Calculated properties

PBEsol ΔSCF on r2SCAN geometries gives a boron atom occupying a silicon lattice site complexed with an oxygen-site vacancy in hafnon (hafnium orthosilicate) (charge +1, atom: Hf with 7 O at 1.99 to 2.26 Å, 2.3 Å from the defect) (remark: such values missed their lab check, which had only other elements; the frozen core may make Hf's shifts 10 to 20% too large) a binding-energy shift of the Hf 4f photoemission peak from its position in the defect-free material of 0.59 eV.